crystal & space group & measured & functional & formation energy from the elements [eV/atom] \\
\hline
Ta3Be2 & #127 & - & r2SCAN & -0.20 \\
BaFe2Se3 & #38 & - & r2SCAN & -1.09 \\
SiO2 & #15 & SiO2 (phase not stated): formation enthalpy -908.3 kJ/mol (298 K) & PBE & -2.77 \\
Mn4Pd5Sn4 & P-4m2 & - & r2SCAN & -0.38 \\
AsBrCl4 & #59 & - & r2SCAN+D4 & -0.55 \\
FeB2O4 & #7 & - & r2SCAN+U & -2.31 \\
Rb2USe4 & #139 & - & r2SCAN+rVV10 & -1.31 \\
Sr2Co2O5 & #38 & - & HSE06 & -2.03 \\
KLaCu2Sb2 & #58 & - & LDA & -0.52 \\
MnIr & #194 & - & PBE & -0.15 \\
K2Mn3S4 & #49 & - & r2SCAN+rVV10 & -1.12 \\
K2AgRhF6 & #9 & - & r2SCAN & -2.22 \\